Computed values

CsRbOs4O12 (I-4m2) by PBE => DOS near E_F (about ±0.4 eV) 0.549 states/eV per atom
delta-molybdenum mononitride (P6_3mc, hexagonal), under biaxial strain of +2% in the (0001) plane by PBE+rVV10L (remark: doubtful: the average over energy may be far from the value at the Fermi level itself, and can even change the other way) => DOS near E_F (about ±0.4 eV) 0.395 states/eV per atom
CdNiS2 (Fd-3m, cubic) by rVV10 => DOS near E_F (about ±0.4 eV) 0.629 states/eV per atom
Ni5Ge3 (C2/c, monoclinic), ε_biax = -3% in the (100) plane, all other strains zero by optB86b-vdW => DOS near E_F (about ±0.4 eV) 0.496 states/eV per atom
Ti2MoAlC2 (P6_3mc, hexagonal) by r2SCAN => DOS near E_F (about ±0.4 eV) 0.336 states/eV per atom
vanadium(II) oxide (I-4m2, tetragonal), at the lattice parameters of FeO by LDA => DOS near E_F (about ±0.4 eV) 1.079 states/eV per atom, maximum local spin moment 0.822 μB
Co2Ni2SiGe (Pm) by revPBE => DOS near E_F (about ±0.4 eV) 0.746 states/eV per atom
TaWS4 (P-3m1, trigonal), under biaxial strain of -1.2% in the (0001) plane by PBE => DOS near E_F (about ±0.4 eV) 0.319 states/eV per atom
Nb2MoRu9 (P4/mmm, tetragonal), at 4 GPa by r2SCAN => DOS near E_F (about ±0.4 eV) 0.974 states/eV per atom
Ge2BiGaTe5 (P3m1), P3m1 order with 10% unlike pairs by LDA => DOS near E_F (about ±0.4 eV) 0.350 states/eV per atom
InBN2 (Amm2, orthorhombic) by rev-vdW-DF2 => DOS near E_F (about ±0.4 eV) 0.273 states/eV per atom
Ti2Te3 (P-31c), on the lattice of Cr2Te3 by PBEsol => DOS near E_F (about ±0.4 eV) 0.697 states/eV per atom